[ωB97M-V/C-PCM//B3LYP-D4] the aqueous cleavage of the Sn-O bond of Sn(OH)2F-OSn(OH)3 (a cluster model of SnO2) by HCl, 3 further explicit waters, etchant at 1 mol/L, its parts already together, a path on which the metal first binds the new group (remark: this method missed its lab check; includes the metal's uptake of water; the metal may hold too few waters; forms with a further bridge, which can be much lower, were left out): relative Gibbs energy of the pre-reactive complex (25 °C, separated reactants as zero) = -112.9 kJ/mol, ΔG_TS1 relative to the sum of the isolated reactants (Sn–Cl bond making, T = 25 °C) = -97.4 kJ/mol, ΔG(separated reactants → intermediate) at 25 °C, with the bond still intact and a new ligand other than water on the metal = -164.6 kJ/mol, ΔG‡(TS2) with respect to the separated reactants for Sn–O bond scission at 25 °C = -113.3 kJ/mol, relative free energy of the product complex (PC) at 25 °C, with the sum of the isolated reactants set to zero = -129.4 kJ/mol
[G0W0@ωB97X-D3(BJ)//ωB97X-D3(BJ)] gaseous Cu(OH)(iPr-amd), name: (N,N'-diisopropylacetamidinato)(hydroxo)copper (remark: not checked against measurements): binding energy of occupied level 37 counted down from the HOMO, degenerate levels counted once = 15.1 eV, binding energy of occupied level 38 counted down from the HOMO, degenerate levels counted once = 15.2 eV, binding energy of occupied level 39 counted down from the HOMO, degenerate levels counted once = 15.3 eV, binding energy of occupied level 40 counted down from the HOMO, degenerate levels counted once = 15.4 eV, binding energy of occupied level 41 counted down from the HOMO, degenerate levels counted once = 15.5 eV, binding energy of occupied level 42 counted down from the HOMO, degenerate levels counted once = 15.5 eV
[GGA-PBEsol] one Al atom adsorbed on the Mo(110) slab with an applied equibiaxial tensile strain of 1.5% (remark: the same calculation in r2SCAN+rVV10 missed its lab check on metal adatoms): adsorption energy relative to the free atom (negative = bound) = -4.254 eV
[r2SCAN+rVV10] α-cristobalite SiO2(101) surface with 4.9 single silanol groups/nm², reaction O-H* + AlH3(NEtMe2) → O-AlH2(NEtMe2)* + H2 (first ligand exchange), simulation cell of area 1.63 nm²: H–H separation in the transition state (bond formed in the reaction) = 1.49 Å, TS bond length of the new Al-O bond = 2.41 Å, TS bond length of the scissile O-H bond = 0.99 Å, TS bond length of the scissile Al-H bond = 1.69 Å
[rev-vdW-DF2] formation of SiH3SiH2SiH2* and H* from Si3H8* on the Co/Si-terminated CoSi(100) slab with CH2CHCH2 preadsorbed at a surface density of 3.4 nm⁻², A = 1.17 nm² (remark: this method missed its lab check on clean surfaces' barriers; the layer rearranges into a higher form than its reference, and a lower one may exist): ETS − E(separately adsorbed products) = 0.02 eV, TS energy vs. gas-phase reactant = -1.59 eV
[r2SCAN-D4//ωB97X-D3(BJ)] gas-phase formation of SiHF3 and CH4 from SiHF2CH3 and HF by protonolysis (remark: the same calculation in ωB97M-V missed its lab check on activation energies): enthalpic barrier at 298 K from infinitely separated reactants along the singlet reaction path = 109.4 kJ/mol
[r2SCAN+rVV10//rev-vdW-DF2] the reaction CF2O* → CFO* + F* on Pt(111) (remark: the same calculation in rev-vdW-DF2 missed its lab check): reaction barrier measured from the adsorbed reactant = 0.11 eV, TS energy vs. gas-phase reactant = -0.20 eV
[harmonic transition-state theory on optB88-vdW//rev-vdW-DF2] reaction IrCp(CO)2* → Ir(CO)2* + (Cp)* on Ir(211) precovered with 7.7 CO per nm², A = 1.82 nm² (remark: the same calculation in rev-vdW-DF2 missed its lab check on clean surfaces' barriers; an adsorbate's ring lies on the surface, and has nearly left its metal; an adsorbed state may be short-lived; the saddle has no imaginary mode on a rigid slab; may be too fast, as any rise to the separated fragments isn't counted): log10 of the rate constant of the forward reaction in s⁻¹ at 200 °C = 12.2, log10 of the rate constant of the forward reaction in s⁻¹ at 300 °C = 12.3, log10 of the rate constant of the forward reaction in s⁻¹ at 400 °C = 12.4
[rev-vdW-DF2] SiH3N(CH3)2 adsorbed on the Si-terminated (111) face of C54-type TiSi2 after preadsorption of 8.8 Br atoms per nm², A = 1.36 nm² (remark: this method missed its lab check on clean surfaces; the surface itself rearranges; an adsorbed state may be short-lived; it may split as it lands; the layer has a lower arrangement that the search missed; may include a further rebuilding of the surface; the layer is metastable; it binds differently on the clean surface): coverage-induced change in adsorption energy from the clean surface (positive if weaker) = 0.56 eV
[ωB97X-D3(BJ)] the gas-phase ligand exchange Ta(CH3)3Br2 + Al(CH3)3 → Ta(CH3)4Br + Al(CH3)2Br: distance between the Ta and Br atoms of the reacting bond in the first reactant = 2.47 Å, first-reactant Mayer bond order for the Ta–Br bond that undergoes reaction = 1.09, atomic charge of Ta in the first reactant from Hirshfeld population analysis = 0.65 e, internuclear distance of the reacting Al–C bond in the second reactant = 1.96 Å, BO_Mayer(Al–C) of the reacting bond in reactant 2 = 1.05, q_Hirshfeld(Al) in reactant 2 = 0.59 e
[harmonic transition-state theory on r2SCAN+rVV10//rev-vdW-DF2] SiF3I* → SiF3* + I* on Si-terminated HfSi(210) (b < c < a) (remark: the same calculation in rev-vdW-DF2 missed its lab check on barriers): log10 of the rate constant of the forward reaction in s⁻¹ at 200 °C = 10.6, log10 of the rate constant of the forward reaction in s⁻¹ at 300 °C = 10.9, log10 of the rate constant of the forward reaction in s⁻¹ at 400 °C = 11.1, lg(k_rev/s⁻¹) at 300 °C, site-normalised, unit coverages = -1.4, log₁₀ of the surface reaction probability per collision from the gas phase at 300 °C = -0.1
[r2SCAN+rVV10] hydroxylated bixbyite In2O3(111) (3.4 bridging OH nm⁻²), reaction O-H* + SiH2(NEt2)2 → O-SiH2(NEt2)* + HNEt2 (first ligand exchange), surface supercell of 1.78 nm² (remark: not checked against measurements; a more strongly bound state lies off this path): ΔE_ads before reaction (negative if bound) = -1.32 eV
[r2SCAN+rVV10] otherwise clean (110)-oriented GaAs surface, reaction CH3* → CH2* + H* (decomposition of an adsorbed fragment; the group's H moves to a surface Ga atom that is two bonds from its site, and its C atom bonds to a surface As atom that is bonded to its site) at two bonded surface atoms (Ga-CH3 and As-H), surface supercell of 1.35 nm²: d(H–Ga) at the TS (bond formed) = 1.64 Å, d(C–As) at the TS (bond formed) = 2.97 Å, TS bond length of the C–H bond that is cleaved = 2.11 Å, lower bound on ν_imag at the transition state = 793 cm⁻¹
[HSE06 on r2SCAN geometries] amorphous In-Ga-Zn oxide (In:Ga:Zn = 4:1:1), O atom (of those within 4 Å) whose 1s level changes most at an O vacancy (charge 0) (remark: such values missed their lab check; a learned potential made the glass; some sites may ionize in a larger cell; some sites aren't minima in HSE06; some sites include a lasting rearrangement of the glass): average of abs(C_Q) for oxygen-17 over the 3 sites where it is bound to 3 In = 5.12 MHz, mean absolute nuclear quadrupole coupling constant C_Q of oxygen-17 across the 3 sites bonded to 3 indium and 1 zinc neighbours = 3.11 MHz, average of abs(C_Q) for oxygen-17 over the 6 sites where it is bound to 4 In = 2.48 MHz
[optB88-vdW//rev-vdW-DF2] the reaction NH3* + O* → NH2* + OH* on Al-terminated D023-ZrAl3(110) (remark: not checked against measurements): reaction energy with each species adsorbed separately = -0.34 eV
[RPBE//rev-vdW-DF2] Mo(NH)(PF3)* dissociation to MoN(PF3)* and H* on the Mo/N termination of β-Mo2N(001) (remark: this method puts whole depositions too far uphill; a ligand is bound by another atom than usual): reaction energy with each species adsorbed separately = 0.14 eV